Computed values

crystal & space group & system & method & remark & result & experiment \\
\hline
TiTaW$_{2}$ & Cmm2, #35 & (010) face, d$_{slab}$ = 9.0 Å & DFT-LDA & - & average nearest-neighbor distance ⟨d$_{NN}$⟩ 2.680 angstrom; film thickness measured between the outermost atomic centers 6.763 angstrom; shortest interatomic contact 2.655 angstrom & - \\
TaWSe$_{4}$ & C2/m, #12 & - & DFT-LDA & doubtful & D(E) averaged from about 0.4 eV below to about 0.4 eV above E$_{F}$ 0.452 states/eV per atom & - \\
Ru$_{2}$NiAl$_{3}$ & Cmmm, #65 & $\mathrm{Au_{Ru}}$, biaxial ε$_{∥}$ = +0.75% on (001), 12.5% Au & LDA (VWN) & - & D(E) averaged from about 0.4 eV below to about 0.4 eV above E$_{F}$ 0.257 states/eV per atom & - \\
ordered Sc$_{0.5}$In$_{0.5}$N & C2/m, #12 & (100) face, d$_{slab}$ = 6.8 Å & DFT (PBE) & - & calculated band gap 1.46 eV & - \\
zincblende beryllium selenide & - & - & DFT (PBEsol) & - & a-axis lattice constant 5.141 angstrom & a = 5.13 Å (sphalerite) \\
Pb$_{2}$SnSe$_{3}$ & P$\bar{3}$m1, #164 & (11$\bar{2}$0) face, d$_{slab}$ = 4.3 Å & DFT-LDA & - & EA 3.71 eV & - \\
Si$_{7}$CGe$_{6}$ & Cm, #8 & - & revPBE & doubtful: it includes the strain energy of another functional's geometry & heat of formation 0.15 eV per atom & - \\
ordered ScSbSe$_{2}$Te$_{0.75}$S$_{0.25}$ & - & 2D form & DFT-LDA & doubtful: it includes the strain energy of another functional's geometry & enthalpy of mixing from the two-dimensional end members ScSbSe$_{2}$Te and ScSbSe$_{2}$S of the same structure type -2.257 meV per atom & - \\
ditantalum silicide & I4/mcm, #140 & neutral $\mathrm{V_{Si}}$, calculated in a cell of 24 atoms & DFT-LDA & - & mean radial displacement of the defect's first coordination shell (positive outward) -0.067 angstrom; largest atomic shift in the host crystal 0.075 angstrom & - \\
SrTiO3 & P4/mmm & V substituting for Ti, under +1.5% of biaxial strain in the (001) plane, 16.7% V & DFT (PBEsol) & - & a-axis lattice constant 3.954 angstrom; c-axis length 3.833 angstrom; ⟨d$_{NN}$⟩ (dopant site, 6-fold coordination) 1.929 angstrom; relative change in volume per atom -0.581 % & - \\
tungsten & Im$\bar{3}$m, #229 & - & r2SCAN meta-GGA & - & D(E) averaged from about 0.4 eV below to about 0.4 eV above E$_{F}$ 0.408 states/eV per atom; polycrystalline shear modulus in the Voigt-Reuss-Hill approximation 158.2 GPa; E$_{VRH}$ 408.0 GPa; elastic modulus C$_{11}$ 553.6 GPa; elastic modulus C$_{12}$ 207.9 GPa; elastic modulus C$_{44}$ 149.1 GPa & shear modulus = 150 GPa (soft), Young's modulus = 410 GPa (bcc, 293 K), C11 = 501 GPa (bcc, single crystal, 298 K), C12 = 205 GPa (bcc), C44 = 160.72 GPa (bcc, single crystal, 300 K, adiabatic) \\
Mo$_{3}$Se$_{5}$S & - & 2D form & DFT (PBEsol) & doubtful & valence band maximum below the vacuum level 5.61 eV & - \\
Y$_{2}$AuCuSb$_{4}$ & P$\bar{4}$m2, #115 & neutral $\mathrm{Au_{Sb}}$ (site 3 of 3), calculated in a cell of 32 atoms & DFT (PBEsol) & - & mean radial displacement of the defect's first coordination shell (positive outward) -0.178 angstrom; largest atomic shift in the host crystal 0.198 angstrom & - \\
niobium disulfide & P6$_{3}$mc, #186 & 2D form, 2 ML & PBE+D3(BJ) & - & D(E) averaged from about 0.2 eV below to about 0.2 eV above E$_{F}$ 0.585 states/eV per atom & - \\
Ca2CuO2Cl2 & I4/mmm & (100) surface, 9.6 Å film & DFT (PBEsol) & - & D(E) averaged from about 0.2 eV below to about 0.2 eV above E$_{F}$ 0.194 states/eV per atom & - \\
silicon carbide & Pm, #6 & - & DFT (PBE) & - & heat of formation 0.44 eV per atom & SiC (phase not stated): formation enthalpy = -15 kcal/mol, or -0.325 eV/atom (298 K) \\
rock-salt TiN & Fm-3m & (110) surface, 4.5 Å film & DFT (PBEsol) & - & average nearest-neighbor distance ⟨d$_{NN}$⟩ 2.042 angstrom; film thickness measured between the outermost atomic centers 2.933 angstrom; shortest interatomic contact 1.995 angstrom & - \\
NbW$_{3}$Se$_{8}$ & Pmm2, #25 & neutral $\mathrm{Nb_{W}}$ (site 1 of 3), calculated in a cell of 24 atoms & r2SCAN+D3(BJ) & - & mean radial displacement of the defect's first coordination shell (positive outward) 0.038 angstrom; largest atomic shift in the host crystal 0.082 angstrom & - \\
Li4AlTaO6 & Amm2 & neutral Li vacancy (5-fold site), 36-atom cell & DFT (PBEsol) & - & mean radial displacement of the defect's first coordination shell (positive outward) 0.106 angstrom; largest atomic shift in the host crystal 0.185 angstrom & - \\
Na2MgSn & P63/mmc & (10-10) surface, 4.3 Å film & DFT (PBEsol) & - & valence band maximum below the vacuum level 2.65 eV & - \\
La4CuNiO8 & Cmmm & - & DFT (PBEsol) & - & maximum spin magnetic moment on a single atom 0.383 μ_B; enthalpy of mixing ΔH$_{mix}$ from the I4/mmm end members La$_{2}$CuO$_{4}$ and La$_{2}$NiO$_{4}$ 5.831 meV per atom & - \\
PbBi & P4/mmm, #123 & (110) face, d$_{slab}$ = 12.2 Å & DFT (PBE) & doubtful: it includes the strain energy of another functional's geometry & specific surface energy 0.29 J m⁻² & - \\
Co2PtNiAl4 & P4/mmm & - & PET-OMat-S (machine-learned potential) & - & polycrystalline shear modulus in the Voigt-Reuss-Hill approximation 68.28 GPa; E$_{VRH}$ 180.9 GPa; elastic modulus C$_{11}$ 250.6 GPa; elastic modulus C$_{12}$ 106.2 GPa; elastic modulus C$_{13}$ 158.4 GPa; elastic modulus C$_{33}$ 197.4 GPa & - \\
In$_{3}$GaSbN$_{3}$ & Pm, #6 & - & PET-OMat-S (machine-learned potential) & - & mean atomic volume 18.3 Å^3/atom & - \\